Crystal	Symmetry	Theory	Result
RaHfAs2	R-3m	r2SCAN+rVV10	V_zz(As) -0.67 ×10²¹ V/m²; η of the EFG at As 0.00; size of the As NMR quadrupolar coupling C_Q 5.07 MHz; highest NQR transition frequency for As 2.54 MHz
Cs₂Pt₃NpS₆	#69	r2SCAN+rVV10	magnetic moment per atom 0.00 μ_B/atom